Formula, Space group, Theory, ΔHf [eV atom⁻¹]
LiTiHf, No. 129, optB88-vdW, 0.16
Y5SbBi4, No. 71, MS-PBEl, -1.04